Simulation summary

formula; space group; case; method; computed band gap [eV]; expt.
CsAu2Tl; Fm-3m; -; DFT (r2SCAN); 0.00; -
PdSCl; C2/m; -; hybrid DFT (HSE06); 1.62; -
ThCo3Zn2; P6/mmm; -; DFT (r2SCAN); 0.00; -
Sc4UN5; I4/mmm; -; hybrid DFT (HSE06); 0.00; -
Cs2PdI3Cl3; R3m; -; HSEsol; 1.27; -
NbIn7S2; P-6m2; -; r2SCAN+rVV10; 0.00; -
HfCuGeO; P4/nmm; no spin; hybrid DFT (HSE06); 0.00; -
LaBeAl3; I4mm; -; DFT (r2SCAN); 0.00; -
Y3NiPd2Al3; P-62m; -; DFT (r2SCAN); 0.00; -
RhBi3; Pnma; -; DFT (PBE); 0.00; band gap 0 eV (NiB3 type, orthorhombic, a metal, no gap)
MgPtBr4; P-42c; -; hybrid DFT (HSE06); 2.40; -
Rb2YBiS4; P2/c; -; hybrid DFT (HSE06); 3.12; -